DFT results

formula, system, functional, remark, ¹⁷⁷Hf Fermi contact hyperfine interaction [MHz], ¹⁷⁷Hf anisotropic hyperfine parameter b (A∥ = a + 2b) [MHz]
ferroelectric orthorhombic hafnium(IV) oxide, "N replacing O next to Zr replacing Hf, charge 0, spin 1/2, on the O site with 3 Hf at a mean 2.10 Å, about C1 symmetry, nucleus: Hf with 1 N at 2.10 Å and 6 O at 2.11 to 2.24 Å, 2.1 Å from the atom with the most spin", r2SCAN on HSE06 geometries, the electron may be partly the host's own; the isotropic part lacks core polarization, -29.1, 0.63